DFT results

| Compound | Case | Theory | Remark | Result |
|---|---|---|---|---|
| hydroxylated rutile SnO₂(110), with 4.7 terminal OH and 4.7 bridging OH per nm² | reaction Ru(tmm)(CO)3 → Ru(tmm)(CO)2* + CO (Ru(tmm)(CO)3 = tricarbonyl(trimethylenemethane)ruthenium), surface cell area 1.29 nm², p = 10 Pa | transition-state theory on HSE06-D3(BJ)//r2SCAN+rVV10 | r2SCAN+rVV10 missed its lab check on sticking probabilities; sensitive to the slab's thickness; with estimated vibrations | Arrhenius activation energy of the reaction from the adsorbed state at 250 °C 1.65 eV; log10 of the rate constant from the adsorbed state in s⁻¹ at 250 °C -2.6; log10 of the reverse rate constant in s⁻¹ at 250 °C 6.8; log10 of the reactive sticking coefficient at 250 °C -14.8 |
| hydroxylated monoclinic ZrO2(-111), with 4.5 bridging OH per nm², carrying the product of O-H* + MoCp2H2 → O-MoH2(C5H5)* + CpH | reaction MoH2(C5H5)* + H2 → MoH3* + CpH, surface cell area 1.33 nm², p = 10 Pa | transition-state theory on ωB97M-V//r2SCAN+rVV10 | not checked against measurements | Arrhenius activation energy for desorption of the gaseous product at 250 °C 1.18 eV; base-10 logarithm of the product desorption rate constant in s⁻¹ at 250 °C 6.6 |
| a-HfO₂ slab with 6.7 surface OH per nm² | reaction Hf(NMe2)4 → HfC8H24N4(H)* (in which the surface's O-H bond parts, with what it took from the surface in brackets; Hf(NMe2)4 = tetrakis(dimethylamido)hafnium) at a full inhibitor layer of (dimethylamino)dimethyl(3,3,3-trifluoropropyl)silane (bound by SiMe2(C2H4CF3)(NMe2) + H* → SiC5H10F3* + C2H7N; 1.7 per nm²), surface cell area 1.19 nm², p = 10 Pa | transition-state theory on r2SCAN+rVV10 | not checked against measurements; one patch of a glass that a learned potential made; with estimated vibrations | log10 of the pre-exponential factor for the reaction from the adsorbed state in s⁻¹ at 250 °C 9.9; log10 of the rate constant from the adsorbed state in s⁻¹ at 250 °C 4.1 |
| Si₀.₅Ge₀.₅(100) with Si–Ge dimers each carrying OH on the Si and H on the Ge, the OH alternating sides along the row | reaction MoO2Cl2 → MoO2Cl* + Cl* (opening one of the surface's Si-Ge bonds), surface cell area 1.22 nm², p = 10 Pa | transition-state theory on rev-vdW-DF2//r2SCAN+rVV10 | this method missed its lab check on sticking probabilities; a lower, reacted state exists; one random arrangement of the alloy; other bonds change too; with estimated vibrations | log10 of the rate constant from the adsorbed state in s⁻¹ at 250 °C 6.9 |
| bare cubic TaN(100), distorted | reaction HfCl4 → HfCl3* + Cl* at a full inhibitor layer of pyridine (bound by pyridine → C5H4N* + ½ H2; 5.2 per nm²), 1.54 nm² cell | optB88-vdW//r2SCAN+rVV10 | not checked against measurements; from a constrained structure, not a true saddle; the ideal slab's distortion is peculiar to this cell; the reference layer relaxed to a lower form; the top may be a constrained point on the way into the layer | TS energy relative to separated reactants 1.97 eV |
| W(110), with half a layer of O in threefold hollows (2×1) | reaction Ru(EtCp)2 → C14H17Ru* + H* (by C-H scission, with the H going to the surface's O; Ru(EtCp)2 = bis(ethylcyclopentadienyl)ruthenium), 1.13 nm² cell, gas at 10 Pa | transition-state theory on optB88-vdW//r2SCAN+rVV10 | r2SCAN+rVV10 missed its lab check on sticking probabilities; the product can fall back, so it assumes a further step that takes 1 s; with estimated vibrations | log10 of the net rate per site in s⁻¹ at 150 °C, ignoring competing reactions -4.8; log10 of the net rate per site in s⁻¹ at 250 °C, ignoring competing reactions -6.6; log10 of the net rate per site in s⁻¹ at 350 °C, ignoring competing reactions -7.8; log10 of the net rate per site in s⁻¹ at 450 °C, ignoring competing reactions -8.6 |
| amorphous SiO2 with 4.1 OH per nm² | reaction O-H* + Ru(EtCp)2 → O-Ru(EtCp)* + EtCpH (Ru(EtCp)2 = bis(ethylcyclopentadienyl)ruthenium) at a full inhibitor layer of butyl(dimethylamino)dimethylsilane (bound by SiMe2(nBu)(NMe2) + H* → SiC6H15* + C2H7N; 2.1 per nm²), 1.45 nm² cell, gas at 10 Pa | transition-state theory on r2SCAN+rVV10 | not checked against measurements; one patch of a glass that a learned potential made; the separated products may be too high; the slab has a lower form; with estimated vibrations | base-10 logarithm of the Arrhenius A factor for release of the gaseous product from the surface, in s⁻¹, at 250 °C 20.5; base-10 logarithm of the product desorption rate constant in s⁻¹ at 250 °C 12.6 |
| bare molybdenum(110) | triisobutylaluminium adsorbed on a full inhibitor layer of butanethiol (bound by BuSH → C4H9S* + ½ H2; 5.9 per nm²), less one molecule per cell,, surface cell area 1.54 nm² | optB88-vdW//r2SCAN+rVV10 | not checked against measurements | E_ads of the molecule (negative = bound) -0.99 eV |
| Mo native oxide, modeled as a-MoO₃ with 4.1 OH/nm² | reaction O-H* + Ru(tmm)(CO)3 → O-Ru(CO)3(tmm·H)* (Ru(tmm)(CO)3 = tricarbonyl(trimethylenemethane)ruthenium) at a full inhibitor layer of ethanol (bound by EtOH + OH* → C2H5O* + H2O; 3.4 per nm²), less one molecule per cell,, surface cell area 1.46 nm² | HSE06-D3(BJ)//r2SCAN+rVV10 | not checked against measurements; a higher saddle may lie on the way; a structure isn't fully relaxed; from a constrained structure, not a true saddle; one patch of a glass that a learned potential made | TS energy relative to separated reactants 0.29 eV; activation energy E_a referenced to the adsorbed state 1.08 eV; TS energy on the inhibited surface relative to that on the uninhibited surface, each at its best site 0.31 eV |
| a-Al₂O₃ with 7.2 F/nm² | reaction F* + Hf(MeCp)2Me(OMe) → Me* + Hf(MeCp)2F(OMe) (Hf(MeCp)2Me(OMe) = methoxo(methyl)bis(methylcyclopentadienyl)hafnium), surface cell area 2.22 nm², p = 10 Pa | transition-state theory on optB88-vdW//r2SCAN+rVV10 | r2SCAN+rVV10 missed its lab check on sticking probabilities; a lower path may exist; an unconfirmed saddle; one patch of a glass that a learned potential made; other bonds change too; the slab has a lower form; with estimated vibrations | log10 of the net rate per site in s⁻¹ at 150 °C, ignoring competing reactions -6.2; log10 of the net rate per site in s⁻¹ at 250 °C, ignoring competing reactions -2.5; log10 of the net rate per site in s⁻¹ at 350 °C, ignoring competing reactions -0.2; log10 of the net rate per site in s⁻¹ at 450 °C, ignoring competing reactions 0.2 |
| clean TiN(100) | reaction [C4H11Si]* + Ru(tmm)(CO)3 → [C4H11Si]Ru(tmm)(CO)2* + CO (Ru(tmm)(CO)3 = tricarbonyl(trimethylenemethane)ruthenium) at a full inhibitor layer of butylsilane (bound by SiH3(nBu) → SiC4H11* + ½ H2; 5.6 per nm²), surface cell area 1.78 nm² | r2SCAN+rVV10 | not checked against measurements; from a constrained structure, not a true saddle; its electronic state is in doubt; other bonds change too | activation energy E_a referenced to the adsorbed state 6.73 eV |
| amorphous WO3 with 4.1 OH per nm² (a model of tungsten's native oxide), carrying the product of O-H* + Mo(MeCp)(CO)2(NO) → O-Mo(CO)2(NO)* + MeCpH | reaction Mo(CO)2(NO)* + H2 → Mo(CO)(NO)(H2)* + CO, surface cell area 1.46 nm² | optB88-vdW//r2SCAN+rVV10 | not checked against measurements; one patch of a glass that a learned potential made; the precursor's own reaction is doubtful | energy of the adsorbed products relative to the separated reactants 1.08 eV; reaction energy from the separated reactants to the separated products 1.30 eV; energy of desorption of the volatile product 0.22 eV |
| (0001) face of ruthenium with atomic oxygen adsorbed in one of every four hcp hollows (2×2 periodicity) | reaction [C6H6N]* + MoCl5 → Cl* + [C6H6N]MoCl4* at a full inhibitor layer of aniline (bound by aniline → C6H6N* + ½ H2; 4.0 per nm²), surface cell area 1.76 nm² | r2SCAN+rVV10 | not checked against measurements; an unconfirmed saddle | TS energy relative to separated reactants 0.60 eV |
| hydroxyl-covered hexagonal La₂O₃(0001) (OH coverage 10.0 nm⁻²) | reaction HfCl4 → HfCl3* + Cl* at a full inhibitor layer of butanethiol (bound by BuSH + OH* → C4H9S* + H2O; 5.8 per nm²), surface cell area 1.20 nm² | r2SCAN+rVV10 | not checked against measurements; an unconfirmed saddle; the inhibitors move aside, over an unknown barrier; the slab has a lower form; the surface has many forms, and lower ones may exist | TS energy relative to separated reactants 1.68 eV; activation energy E_a referenced to the adsorbed state 2.03 eV; TS energy on the inhibited surface relative to that on the uninhibited surface, each at its best site 4.88 eV |
| Si(110), with one H on each top Si atom | methoxo(methyl)bis(methylcyclopentadienyl)hafnium adsorbed, 1.25 nm² cell | r2SCAN+rVV10 | not checked against measurements | E_ads of the molecule (negative = bound) -0.57 eV |
| clean C54-TiSi₂(001) | reaction C2H5O* + H2 → EtOH + H* at a full inhibitor layer of ethanol (bound by EtOH → C2H5O* + H*; 5.1 per nm²), surface cell area 1.57 nm², p = 10 Pa | transition-state theory on optB88-vdW//r2SCAN+rVV10 | r2SCAN+rVV10 missed its lab check on layers' densities and losses; other bonds change too; the reference surface relaxed to a lower form; the slab has a lower form; the surface rearranged as it relaxed | log10 of the reverse rate constant in s⁻¹ at 250 °C 10.5; Arrhenius activation energy for desorption of the gaseous product at 250 °C 1.04 eV; base-10 logarithm of the product desorption rate constant in s⁻¹ at 250 °C 7.1 |
| w-CoO(0001) with a bridging OH density of 5.7 × 10¹⁴ cm⁻² (Co native oxide model) | H2O adsorbed on a full inhibitor layer of (dimethylamino)trimethylsilane (bound by SiMe3(NMe2) + H* → SiC3H9* + C2H7N; 2.8 per nm²), surface cell area 1.40 nm² | HSE06-D3(BJ)//r2SCAN+rVV10 | r2SCAN+rVV10 missed its lab check on layers' densities and losses; includes a rearrangement of the surface | E_ads of the molecule (negative = bound) -0.53 eV |
| amorphous Si₃N₄ film surface with NH₂ and NH site densities of 4.3 and 4.3 nm⁻², respectively | reaction [C4H10O3Si]H* + Ru(EtCp)2 → [C4H10O3Si]Ru(EtCp)* + EtCpH (Ru(EtCp)2 = bis(ethylcyclopentadienyl)ruthenium) at a full inhibitor layer of butyltrihydroxysilane (bound by Si(nBu)(OH)3 + NH2* → SiC4H11O3* + NH3; 3.4 per nm²), surface cell area 1.16 nm², p = 10 Pa | transition-state theory on ωB97M-V//r2SCAN+rVV10 | not checked against measurements; its edge-sharing tetrahedra may be unusually reactive; one patch of a glass that a learned potential made; the slab has a lower form; with estimated vibrations | base-10 logarithm of the product desorption rate constant in s⁻¹ at 250 °C 11.4 |
| Ge(100)-(2×1), with one H on each dimer atom | reaction Ge-H* + PH2(tBu) → Ge-tBu* + PH3 (PH2(tBu) = (tert-butyl)phosphine), 1.28 nm² cell, gas at 10 Pa | transition-state theory on r2SCAN+rVV10 | this method missed its lab check on sticking probabilities; from a constrained structure, not a true saddle; with estimated vibrations | log10 of the pre-exponential factor for the reaction from the adsorbed state in s⁻¹ at 250 °C 11.9; log10 of the rate constant from the adsorbed state in s⁻¹ at 250 °C -7.4 |
| disordered RuO2 layer on Ru(0001), with 3.8 OH per nm² (a model of ruthenium's native oxide) | reaction Ru(tmm)(CO)3 → Ru(tmm)(CO)2* + CO (Ru(tmm)(CO)3 = tricarbonyl(trimethylenemethane)ruthenium) at a full inhibitor layer of pyridine (bound by pyridine → pyridine*; 1.9 per nm²), less one molecule per cell,, 1.57 nm² cell, gas at 10 Pa | transition-state theory on optB88-vdW//r2SCAN+rVV10 | not checked against measurements; from a constrained structure, not a true saddle; its electronic state is in doubt; one patch of a glass that a learned potential made; the products lie above the transition state; with estimated vibrations | log10 of the net rate per site in s⁻¹ at 150 °C, ignoring competing reactions -1.5; log10 of the net rate per site in s⁻¹ at 250 °C, ignoring competing reactions -0.6; log10 of the net rate per site in s⁻¹ at 350 °C, ignoring competing reactions -0.4 |
| bare NiSi(010), in the setting Pnma, whose b is the shortest axis | reaction Ru(EtCp)2 → C14H17Ru* + H* (by C-H scission; Ru(EtCp)2 = bis(ethylcyclopentadienyl)ruthenium) at a full inhibitor layer of aniline (bound by aniline → C6H6N* + H*; 2.7 per nm²), 1.13 nm² cell | optB88-vdW//r2SCAN+rVV10 | not checked against measurements; the slab has a lower form | energy of the adsorbed products relative to the separated reactants -0.81 eV |
| bare copper(111) | (2,4-dimethylpentadienyl)(ethylcyclopentadienyl)ruthenium adsorbed on a full inhibitor layer of butanethiol (bound by BuSH → C4H9S* + ½ H2; 6.1 per nm²), surface cell area 1.48 nm² | optB88-vdW//r2SCAN+rVV10 | not checked against measurements | E_ads of the molecule (negative = bound) -0.60 eV |
| bare cobalt(0001) | trichloro(cyclopentadienyl)hafnium adsorbed, surface cell area 0.84 nm² | optB88-vdW//r2SCAN+rVV10 | not checked against measurements | E_ads of the molecule (negative = bound) -1.71 eV |
| AlN(0001), with NH2 on three in four of the top Al atoms and NH3 on the rest, carrying the product of Ru(PhEt)(Et-chd) → Ru(PhEt)* + Et-chd | reaction Ru(PhEt)* + H2 → Ru(H2)* + PhEt (with the co-reactant's H-H bond parted), surface cell area 1.00 nm², p = 10 Pa | transition-state theory on HSE06-D3(BJ)//r2SCAN+rVV10 | not checked against measurements; a higher saddle may lie on the way; a lower path may exist; includes a rearrangement of the surface; the polar slab has an unscreened field; the precursor's own reaction is doubtful | Arrhenius activation energy of the reaction from the adsorbed state at 250 °C 0.82 eV; log10 of the rate constant from the adsorbed state in s⁻¹ at 250 °C 3.6 |